Simulation summary

rhombohedral KLi2Sb (space group R-3m, rhombohedral) / PBEsol / effective mass of electrons: 0.19 m_0
Nb4InGaC2 (space group P-6m2) / BEEF-vdW / DOS near EF (about ±0.2 eV): 0.463 states/eV per atom